DFT results

Task: estimate the rev-vdW-DF2 result for CoCuW2P4 (P-3m1).
Answer: ΔE_f -0.37 eV/atom

Task: estimate the r²SCAN result for InGa₅BSb₇ (R3m).
Answer: ΔE_f -0.05 eV/atom

Q: What does TPSS give for TiRhAs (titanium rhodium arsenide) (P-62m) (remark: doubtful: it includes the strain energy of another functional's geometry)?
A: The ΔE_f is -0.85 eV/atom.

Q: What does MACE-MPA-0 (machine-learned potential) give for Ta₄Cr₃ intermetallic (I4/mmm)?
A: The ΔE_f is -0.03 eV/atom.

Task: estimate the r²SCAN result for Cd₆Te₅Se (Cm).
Answer: ΔE_f -0.59 eV/atom

Task: estimate the PBEsol result for SrPdAl3 (I4mm).
Answer: ΔE_f -0.53 eV/atom

Q: What does r²SCAN give for TiAlC₂ (titanium aluminum carbide) (P-6m2)?
A: The ΔE_f is -0.15 eV/atom.

Task: estimate the LDA result for Ru₂Pt intermetallic (P-6m2) (remark: doubtful: it includes the strain energy of another functional's geometry).
Answer: ΔE_f 0.07 eV/atom

Task: estimate the PET-OMAD-S (machine-learned potential) result for Zr₃Sc₂Zn intermetallic (P4/mmm).
Answer: ΔE_f -0.08 eV/atom

Q: What does PBEsol give for Ti₂PtSi₂ (titanium platinum silicide) (P4/mbm)?
A: The ΔE_f is -0.97 eV/atom.

Q: What does HSE06 give for Ti₂In intermetallic (P6₃/mmc) (remark: doubtful: it includes the strain energy of another functional's geometry)?
A: The ΔE_f is -0.14 eV/atom.

Q: What does PBEsol give for CuSn2 (Fm-3m)?
A: The ΔE_f is -0.01 eV/atom.

Task: estimate the HSE06 result for Sr2CdSi (Amm2).
Answer: ΔE_f -0.31 eV/atom

Q: What does r²SCAN give for Sr₄SeTe₃ (Cmmm)?
A: The ΔE_f is -2.11 eV/atom.

Q: What does SCAN+rVV10 give for Ba2CdB2O6 (C2/m)?
A: The ΔE_f is -2.79 eV/atom.

Q: What does RPA@r2SCAN give for CsNa₂BN₂ (I4/mmm)?
A: The ΔE_f is -0.62 eV/atom.

Task: estimate the LDA result for TaGeAs (P3₂12).
Answer: ΔE_f -0.24 eV/atom

Task: estimate the r²SCAN result for B₃GaN₄ (P3m1).
Answer: ΔE_f -0.79 eV/atom

Q: What does MACE-MPA-0 (machine-learned potential) give for NbPt₄ intermetallic (I4/m)?
A: The ΔE_f is -0.54 eV/atom.

Q: What does PET-OMAD-S (machine-learned potential) give for Nb₆TeSe (Pm-3)?
A: The ΔE_f is -0.21 eV/atom.

Q: What does r²SCAN give for Ta2NbAsB2 (Amm2)?
A: The ΔE_f is -0.08 eV/atom.

Q: What does PET-OMAD-S (machine-learned potential) give for KIrS2 (R3m)?
A: The ΔE_f is -0.78 eV/atom.

Task: estimate the AM05 result for La₂PdCu intermetallic (P4/mmm).
Answer: ΔE_f -0.37 eV/atom

Task: estimate the RPA@r2SCAN result for TeSO₆ (R-3).
Answer: ΔE_f -0.61 eV/atom

Q: What does vdW-DF3-opt1 give for KNaC₂N₂ (C2/c)?
A: The ΔE_f is -0.31 eV/atom.

Task: estimate the r2SCAN+rVV10 result for CaPd2PGe (I4mm).
Answer: ΔE_f -0.84 eV/atom

Task: estimate the LDA result for ZrGe (zirconium germanide) (P6₃/mmc).
Answer: ΔE_f -0.63 eV/atom

Q: What does PBEsol give for MgScIrSi (magnesium scandium iridium silicide) (F-43m)?
A: The ΔE_f is -0.61 eV/atom.

Task: estimate the r²SCAN result for Ba₂GeO₄ (Fddd).
Answer: ΔE_f -2.66 eV/atom

Q: What does r2SCAN+SOC give for W₄Si₇Ge (Imm2)?
A: The ΔE_f is -0.22 eV/atom.

Task: estimate the r²SCAN result for CoAuIn4 (P4/mmm).
Answer: ΔE_f -0.10 eV/atom

Task: estimate the SevenNet-l3i5 (machine-learned potential) result for Sc₂TaPt₃ intermetallic (Immm).
Answer: ΔE_f -1.04 eV/atom